{"compound": "CuGaCl4", "space_group": "Cmmm", "system": "at a pressure of 6 GPa", "method": "PBEsol", "a [angstrom]": 7.735, "cell length b [angstrom]": 8.160, "c [angstrom]": 3.498, "mass per unit volume [g/cm³]": 4.138, "avg. NN distance r_NN [angstrom]": 2.340}
{"compound": "LaYNb2O8", "space_group": "C2", "method": "PBEsol", "directionally averaged hole effective mass (harmonic mean) [m_0]": 1.798}
{"compound": "Li3Ga", "space_group": "Fm-3m", "method": "PBE+D3", "density of states N(E) averaged over approximately E_F ± 0.2 eV [states/eV per atom]": 0.383, "Fermi-surface average of v_F [10⁵ m/s]": 8.278, "polycrystalline shear modulus in the Voigt-Reuss-Hill approximation [GPa]": 17.40, "Hill-averaged Young's modulus [GPa]": 43.26, "second-order elastic constant C11 [GPa]": 36.05, "second-order elastic constant C12 [GPa]": 24.08}
{"compound": "TiV3Co4Si4", "space_group": "Pm", "system": "-1.6% uniaxial strain along [100]", "method": "PET-OMat-S (machine-learned potential)", "elastic strain energy [meV atom⁻¹]": 2.004, "σ_uniaxial (tensile > 0) [GPa]": -3.228}